With B3LYP-D4/C-PCM, we obtain for the second transition state in the aqueous oxidation of the Ge-Se bond of GeH2(OH)-SeGeH3 (a cluster model of GeSe) by H2O2 (3 further explicit waters, etchant at 1 mol/L, multistep oxidation; at this point: 2 H transfers) a Ge–Se distance to the leaving group of 2.524 Å and a magnitude of the imaginary vibrational frequency of 529 1/cm.